Simulation summary

At the HSE06 on r²SCAN geometries level, an O atom (bonded to 4 Zn; 3.19 Å from the defect) at an O vacancy (charge +2; the missing O was bonded to 4 Zn; nearest metals Zn at 2.3 Å, Zn at 2.4 Å, Zn at 2.6 Å, Zn at 3.3 Å and Zn at 3.4 Å) in amorphous Ga-Zn-O with Ga:Zn = 1:5 (remark: such values missed their lab check; a learned potential made the glass) shows a quadrupole coupling C_Q of ¹⁷O of -3.41 MHz. At the optB86b-vdW level, a bilayer of SnSSe (Se-Sn-S from the bottom) on GaSe sliding from AbbA BcA to AbbA CaB stacking (stacking sequence read from the bottom up, capital letters denote anions, lattice-matched by strain) (remark: not checked against measurements) shows a lattice constant of 3.762 Å, a change in the electrostatic potential step (vacuum above minus below) of 64.3 mV and a switchable 2D polarization (half the magnitude of the change in the vertical dipole per area) of 0.285 pC/m. At the rev-vdW-DF2 level, 2L MgBr2 (parallel, AbC AbC) (site letters run upward through the stack, cations lowercase and anions uppercase) (remark: not checked against measurements; sensitive to the choice of valence shells) shows an interlayer spacing between the facing atomic planes of 3.245 Å. At the r²SCAN ΔSCF level, an In atom (with a share of the trapped electrons; neighbours O at 2.17, 2.23, 2.32 and 2.55 Å; nearest metal In at 2.86 Å; 4.03 Å from the defect) at an O vacancy holding one H (charge -1; as H on metal; the missing O was bonded to 3 Ga; nearest metals Ga at 1.9 Å, Ga at 2.1 Å, Ga at 2.4 Å, Ga at 2.7 Å and Ga at 3.4 Å) in amorphous In-Ga-O with In:Ga = 1:2 (remark: not checked against measurements; a learned potential made the glass; it may ionize in a larger cell; metals trap two of the electrons, and in HSE06 such forms are almost never as stable as charge +1; without the cell's charged background, about 0.2 eV higher per unit of positive charge) shows a core-level In 3d binding-energy shift (relative to its element's mean in the defect-free film) of -0.54 eV. At the HSE06 on r²SCAN+rVV10 geometries level, monolayer WSe2 on a polar monolayer of CuBiP2Se6 (2×2 on 1×1 cells, the polar layer strained to fit, the polar layer's dipole towards WSe2, which lies on its side with the Cu) (remark: not checked against measurements) shows a valence band edge of WSe2 relative to the vacuum below the polar layer of -5.801 eV, a conduction band offset (WSe2's edge minus the polar layer's) of 0.329 eV and a conduction band edge of WSe2 relative to the vacuum below the polar layer of -3.768 eV. According to TASK on r²SCAN+rVV10 geometries, the short-circuited TiN(111)/Pca2_1-Hf0.5Zr0.5O2(001)/TiN(111) heterostructure with each electrode terminated by its Ti plane (8 cation planes thick, ordered alloy, rock-salt TiN strained to fit the film, abrupt single-domain model, polarization counted from cubic fluorite, with Zr in place of all the outermost cations at its top interface, polarized toward the top interface) (remark: not checked against measurements; electrons in the film probably pin an interface's barrier; the reference film became distorted at an interface) has a shift of the top interface's electron barrier from the stoichiometric interface's of -0.13 eV. At the harmonic transition-state theory on optB88-vdW//rev-vdW-DF2 level, the dissociation of adsorbed CH3CH2OH into adsorbed CH2CH2OH and H on Mo(110) with 2.3 preadsorbed Cp ligands per nm² (surface cell area 1.75 nm²) (remark: the same calculation in rev-vdW-DF2 missed its lab check on clean surfaces' barriers) shows a log10 of the forward rate constant in s⁻¹ (200 °C) of 4.2, a log10 of the forward rate constant in s⁻¹ (300 °C) of 5.6, a log10 of the forward rate constant in s⁻¹ (400 °C) of 6.6 and a log10 of the backward rate constant in s⁻¹ (300 °C, per site at unit coverages) of 3.4. According to rev-vdW-DF2, the reaction SiH2Cl2* → SiH2Cl* + Cl* on Si-terminated PtSi(011) (axes b < a < c) precovered with 4.4 PF3 per nm² (1.58 nm² cell) (remark: this method missed its lab check on clean surfaces' barriers; the layer has a lower arrangement that the search missed; the surface itself rearranges; the layer rearranges into a higher form than its reference, and a lower one may exist; the search may have missed a lower arrangement of the layer) has an activation barrier from the adsorbed reactant of 0.71 eV, an energy of the transition state relative to the gas-phase reactant of 0.46 eV and an energy of the transition state less that on the clean surface, both relative to the gas of 0.39 eV. According to r²SCAN+rVV10 + transition-state theory with a kT/h prefactor, a Ga dangling bond (backed by three N) near the interface of SiO2 on the polar faces of GaN (0.7 Å into the GaN from interface 1, the Ga face, (0001), of GaN against SiO2, total charge 0, reaction: among the atoms of Ga-H + HCl, a step that breaks Ga-H and O-H and forms Ga-Cl and H-H) (remark: one path at one site in one model; a more direct path may be much lower; not checked against measurements) has a log10 of the zero-point-corrected forward rate per second (at 125 °C) of 9.0, a log10 of the zero-point-corrected forward rate per second (at 400 °C) of 10.8, a log10 of the zero-point-corrected reverse rate per second (at 125 °C) of 6.4 and a log10 of the zero-point-corrected reverse rate per second (at 400 °C) of 9.3. According to DFT-PBEsol, the band of the C-H stretch of CH bonded to two C and Hf (10 modes per cell) at the reacting site before the step O-Hf(C5H5)2Cl* + H2O → O-Hf(C5H5)2(OH)* + HCl (earlier: HfCp2Cl2 binds at O-H and loses Cl as HCl) on (101) surface of α-cristobalite SiO2 with 4.9 Q³ silanols/nm² (cell area 1.6 nm²) (remark: not checked against measurements; rough, from few k-points) has an infrared intensity (per cell, summed over both in-plane directions) of 74 km/mol. At the ωB97M-V/SMD//B3LYP-D4 with 12 explicit outer waters level, the aqueous [Mo(C6H4O2)(OH)2(H2O)2] complex (octahedral, triplet, ligand bound by 2 phenolic O; ligand, in any protonation state: catecholate) shows a total intrinsic atomic orbital charge on the outer waters of 0.11 e. At the PBE0-D3(BJ) on r²SCAN+rVV10 geometries level, the reaction Zn-O + CH3OH → Zn-OCH3 + H-O of one molecule with one Zn-O bond in vitreous InGaZnO4 (at the bond site of the lowest-energy saddle point identified) (remark: barely checked against measurements; a learned potential made the glass; probably about 0.2 eV too low, to judge by coupled cluster on molecules; the search is unsure in glasses with a metal; the molecule may have easier ways to react; a higher saddle may lie on the way; includes the molecule's move from another atom, where it may react more easily) shows an activation barrier (from the molecule's lowest state beside the bond) of 0.02 eV. According to PBEsol with spin-orbit coupling, α-In2Se3-type monolayer Ga2Se2Te (Se-Ga-Te-Ga-Se, bottom to top) (relaxation started from the polar configuration with the tetrahedral metal site below the octahedral one) (remark: not checked against measurements; rough, as the gap is nearly or fully closed; the polar form is unstable; another form is lower than the polar one) has a valence band maximum relative to the vacuum above (at 0.11 of the way from Γ to K) of -4.941 eV and a conduction band minimum relative to the vacuum above (at 0.96 of the way from Γ to M) of -5.071 eV. At the r²SCAN on r²SCAN+rVV10 geometries level, one H2 molecule in vitreous GeO2 (at one cell's bottleneck, in a ring of 7 Ge and 7 O atoms, centred 2.31 Å from the nearest atom of the undisturbed glass, closest contact H to O 2.49 Å) (remark: not checked against measurements; a learned potential made the glass; one of the path's saddles is unconfirmed, so the barrier may be too low) shows a barrier to permeation (highest point of the easiest path through the glass, relative to the free gas) of 0.22 eV and a barrier to diffusion (highest point of the easiest path through the glass, relative to the lowest site) of 0.26 eV. At the DFT-r2SCAN level, ruthenium silicide (RuSi) (Pm-3m, no. 221) (compressed along the [100] axis, cell otherwise free to relax) (remark: past the first instability in r2SCAN) shows a shortest Ru-Ru distance (among the unstrained crystal's neighbours, at the highest stress) of 2.45 Å, a longest Ru-Ru distance (among the unstrained crystal's neighbours, at the highest stress) of 3.09 Å, a shortest Si-Si distance (among the unstrained crystal's neighbours, at the highest stress) of 2.45 Å, a longest Si-Si distance (among the unstrained crystal's neighbours, at the highest stress) of 3.09 Å, a shortest Ru-Si distance (among the unstrained crystal's neighbours, at the highest stress) of 2.5 Å and a longest Ru-Si distance (among the unstrained crystal's neighbours, at the highest stress) of 2.50 Å. At the rev-vdW-DF2 level, an ordered monolayer of the thiol C8H18S (R-SH → RS* + ½ H2, R = octyl) on pristine (110) facet of Nb (grafting density 3.72 molecules/nm², 2 per simulation cell) (remark: this kind of calculation missed its lab check) shows a monolayer thickness (from the uncoated surface's top atom to the molecules', not counting H) of 9.3 Å.